Computed values

| Formula | Space group | Functional | Result |
|---|---|---|---|
| As$_4$Ni$_3$Sr$_2$Zn | P$\bar{4}$m2 | r2SCAN | electrons per atom (filled shells, As 4p) 4.1; band centre from the Fermi level (filled shells, As 4p) -3.75 eV |
| Co$_5$U | R$\bar{3}$m | r2SCAN | resistivity times mean free path along worst axis 34.2 ×10⁻¹⁶ Ω m²; spin polarisation of current 58 % |
| MgSn5Te6 | C2/m | r²SCAN+rVV10 | electron density of states mass 0.23 m_e; effective density of conduction states at 300 K 2.8e+18 per cm³; distance to the next conduction band 0.85 eV; hole mass 0.10 m_e; hole density of states mass 0.11 m_e; effective density of valence states at 300 K 9e+17 per cm³ |
| MgRu$_3$Si$_2$ | P4/mmm | r2SCAN | shear modulus 102 GPa; Young's modulus 262 GPa; Poisson ratio 0.28; density 8.06 g/cm³; hydrostatic bulk modulus 196 GPa; universal anisotropy index 0.09 |